We ran rev-vdW-DF2 on PF2/Rh(111) and found that its total net Bader charge summed over the adsorbate atoms is 0.08 e, its adsorbate-induced work function change, one adsorbate per 1.01 nm² is 0.19 eV and its upper end of the adsorbate's harmonic vibrational spectrum is 801 cm⁻¹. We ran r2SCAN-D4//PBE0-D3(BJ) on the gas-phase reaction GeH3(SiH3) → GeH2(SiH3) + H and found that its reaction enthalpy for bond cleavage at 298 K is 331.4 kJ/mol.